{"compound": "CaLaSb4(110) surface", "space_group": "Cmmm, No. 65", "system": "CaSb2 termination above LaSb2", "method": "r2SCAN+rVV10", "E_vac − EF [eV]": 3.70}
{"compound": "Y2Ru2Si2C(20-1) surface", "space_group": "C2/m, No. 12", "system": "YSi termination above Ru", "method": "r²SCAN", "E_vac − EF [eV]": 3.14}
{"compound": "Y5Ir2O12(001) surface", "space_group": "C2/m, No. 12", "system": "half a layer of Ir termination above 2 O", "method": "r²SCAN", "E_vac − EF [eV]": 5.82}
{"compound": "PdAu4In2(010) surface", "space_group": "Cmmm, No. 65", "system": "4 Au termination above PdIn2", "method": "r²SCAN", "E_vac − EF [eV]": 4.84}